First-principles data

Compound, Symmetry, System, Functional, Remark, Result, experiment
UNi4Pt, R3m, -, HSE06 hybrid DFT, -, calculated band gap 0.00 eV, -
NaAgMnTe2, P3m1, "S-on-Te substitution (next to 1 Ag and 3 Mn), 1 out of 12", DFT-LDA, not the ground state, net spin moment of the cell 30 μB; largest spin moment on one atom 4.675 μB, -
In2GaSe2S, P3m1, "P-on-Se substitution (site 2 of 4), 1 out of 16", r2SCAN+D3(BJ), -, net spin moment of the cell 1 μB; largest spin moment on one atom 0.278 μB, -
TiIrAu, C2/m, "Ag-on-Ir substitution, 1 out of 12", r2SCAN meta-GGA, -, lattice constant a 9.563 Å; lattice constant b 3.021 Å; lattice constant c 7.139 Å; mean distance from the doped site to its 12 nearest neighbours 2.857 Å; change in volume per atom 0.718 %, -
theta-Al2O3, -, "Mo-on-Al substitution (6-fold site), 1 out of 12", B1WC, -, calculated widest gap near the Fermi level 3.405 eV; calculated gap between filled and empty levels 3.405 eV; net spin moment of the cell 3 μB, "undoped Al2O3 (θ, C2/m): band gap = 7.4 eV"
Mg2ScZn(110) surface, P4mm, 13.3-Å-thick slab, vdW-DF, -, work function 2.94 eV, -
V2Ti2O7, P-1, -, DFT (PBEsol), without LO-TO splitting, top optical phonon 707 cm-1, -
Sr2BiF2, I4/mmm, "neutral vacancy on the Bi sublattice, 25-atom simulation cell, with respect to the elemental phases", r2SCAN meta-GGA, -, defect formation energy 1.35 eV, -
Hf2ZrSiC4, P3m1, -, HSE12s, -, mean electron mass 0.69 m_e, -
Ta5Ni8(10-11) surface, R-3m, 8.1-Å-thick slab, r2SCAN+rVV10, -, density of states within about 0.2 eV of the Fermi level 0.998 states/eV per atom, -
Pt3TeS5, Cm, -, r2SCAN+D3(BJ), -, energy of formation -0.48 eV/atom, -
YTiIr2Al, I-4m2, -, r2SCAN+SOC, -, density of states within about 0.2 eV of the Fermi level 0.651 states/eV per atom, -